DFT results

α-cristobalite SiO$_2$(101) surface with 4.9 Si-H groups per nm², HfCl4 adsorbed, lateral cell area 1.63 nm², under 10 Pa of gas by transition-state theory on ωB97M-V//r2SCAN+rVV10 (remark: not checked against measurements) => log10 of the equilibrium fractional coverage by the intact molecule, ignoring reactions (250 °C) -8.8